- amorphous InGaZnO_x (In/Ga/Zn molar ratio 4/2/3), O atom (bonded to 1 In and 2 Ga; 2.95 Å from the defect) at interstitial H (charge +1; as a hydroxyl; nearest metals Ga at 2.5 Å, In at 2.5 Å, In at 2.6 Å, Ga at 2.7 Å and In at 2.8 Å): LAK on r2SCAN geometries (remark: such values missed their lab check; a learned potential made the glass) quadrupole coupling C_Q of ¹⁷O 5.14 MHz
- Si-terminated IrSi(011) slab with Ge substituted at one Si site 2.7 Å below the surface, unit cell with b < a < c: rev-vdW-DF2 (remark: this method missed its lab check on pure metals) substitution energy (Ge taken from solid Ge, Si returned to solid Si) 0.84 eV, segregation energy (from the like site 4.5 Å deep, negative if this site is favored) 0.04 eV
- the gas-phase reaction Hf(CH3O)(MeCp)2(CH3) + B(OH)(OSiH3)2 → Hf(OB(OSiH3)2)(CH3O)(MeCp)(CH3) + MeCpH, second reactant: a molecular model of boron's hydroxyl; surface modeled: silica; MeCpH: 1-methylcyclopentadiene: ωB97M-V//ωB97X-D3(BJ) Eckart tunneling factor at the highest transition state (100 °C) 2.6, Eckart tunneling factor at the highest transition state (200 °C) 1.8, Eckart tunneling factor at the highest transition state (300 °C) 1.5, Eckart tunneling factor at the highest transition state (400 °C) 1.3
- amorphous HfO2 surface with an OH density of 6.7 nm⁻², reaction O-H* + AlMe3 → O-AlMe2* + CH4 (AlMe3 = trimethylaluminium), surface cell area 1.19 nm²: optB88-vdW//r2SCAN+rVV10 (remark: r2SCAN+rVV10 missed its lab check on barriers; one patch of a glass that a learned potential made) activation barrier (from the adsorbed state) 0.36 eV, transition-state energy (relative to the separated reactants) -1.22 eV
- magnesium interstitial in amorphous Al2O3, averaged over the lowest-energy site in each cell: r²SCAN (remark: not checked against measurements; a learned potential made the glass; charge or spin leaves the guest in some cells; a charge between them is left out, as it didn't stay on the guest) transition level above valence band (+2/0) 3.53 eV
- [HfCl3(H2O)5]⁺(aq), CN 8 dodecahedron, mult. = 1: B3LYP-D4/C-PCM with no outer waters highest harmonic wavenumber 3817 cm-1
- gas-phase reaction LaCp2(OEt) → LaCp2 + OEt: CCSD(T)//PBE0-D3(BJ) (remark: not checked against measurements; a large T1 diagnostic) bond dissociation enthalpy at 298 K 478.2 kJ/mol
- amorphous Al2O3 surface with an OH density of 7.2 nm⁻², reaction Mo(cht)(CO)3 → Mo(cht)(CO)2* + CO (Mo(cht)(CO)3 = tricarbonyl(cycloheptatriene)molybdenum), surface cell area 1.11 nm²: r2SCAN+rVV10 (remark: one patch of a glass that a learned potential made; the slab has a lower form) Mo-O distance at the transition state (a bond that the reaction forms) 2.36 Å, Mo-C distance at the transition state (a bond that the reaction breaks) 2.70 Å, lower bound on the transition state's imaginary frequency 116 cm-1, zero-point correction to the transition-state energy (relative to the separated reactants) 0.01 eV